Formula & Symmetry & Case & Functional & VBM depth below vacuum [eV] & experiment \\
\hline
(110)-oriented 3C-aluminum nitride surface & - & 9.3 Å film & r²SCAN & 5.8 & AlN (P63mc): ionisation energy 9.5 eV (air-exposed epitaxial film, unchanged after sputter and anneal, synchrotron ARUPS) \\
(11-20)-oriented GaAl$_2$P$_2$As surface & No. 156 & 5.9 Å film & GGA-PBE & 5.3 & - \\